Computed values

We ran r2SCAN meta-GGA on LaPtSi (space group I4_1md) and found that its lowest zone-center optical phonon frequency (negative if imaginary) is 68.37 cm⁻¹. We ran r2SCAN meta-GGA on Y10PN (space group P2/m) (+1% biaxial strain in the (001) plane) and found that its average DOS within approximately ±0.4 eV of the Fermi level is 1.216 states/eV per atom, its strain energy Es is 2.291 meV/atom and its avg. in-plane stress (+ = tension) is 1.148 GPa. We ran HISS on WGeSi (space group C2/m) and found that its computed bandgap energy is 0.00 eV. We ran SCAN+rVV10 on Au2B (space group Pnnm) and found that its average DOS within approximately ±0.2 eV of the Fermi level is 0.296 states/eV per atom. We ran rVV10 on TiSSe (space group R-3m) and found that its computed bandgap energy is 0.00 eV. When Hf2Si3C5 (space group I-4m2) is calculated with BEEF-vdW, the average DOS within approximately ±0.2 eV of the Fermi level is 0.080 states/eV per atom. When hcp Au (space group P6_3/mmc) is calculated with r²SCAN+SOC, the average DOS within approximately ±0.4 eV of the Fermi level is 0.322 states/eV per atom. When Ba2AgAuSb2 (space group Pc) (+0.5% uniaxial strain along [100]) is calculated with DFT (PBEsol), the strain energy Es is 0.132 meV/atom and the longitudinal stress in uniaxial tension (+) or compression (−) is 0.274 GPa. When CrB-type SrSi (space group Cmcm) is calculated with DFT (PBEsol), the average DOS within approximately ±0.4 eV of the Fermi level is 0.425 states/eV per atom, the Hill-averaged shear modulus GH is 32.83 GPa, the Hill-averaged Young's modulus is 80.01 GPa, the highest Γ-point phonon frequency of the simulation cell is 354.2 cm⁻¹, the νH is 0.219 and the polycrystalline longitudinal elastic wave velocity vl is 5.042 km s⁻¹. We ran WC on TaMnCoAl (space group F-43m) (at 3 GPa) and found that its mean atomic volume is 12.6 A^3/atom. When AgAl3 (space group Pmmm) (on the lattice of NiAl3) is calculated with r2SCAN meta-GGA, the average DOS within approximately ±0.2 eV of the Fermi level is 0.315 states/eV per atom. When FeNi2HgN (space group P4/mmm) (on the lattice of FeNi2ZnN) is calculated with OFR2 (remark: doubtful: a control may not isolate what it is meant to, or may not be quite as described), the average DOS within approximately ±0.2 eV of the Fermi level is 0.773 states/eV per atom, the DOS spin polarization near EF is -45.19 % and the largest on-site spin moment is 2.146 Bohr magnetons.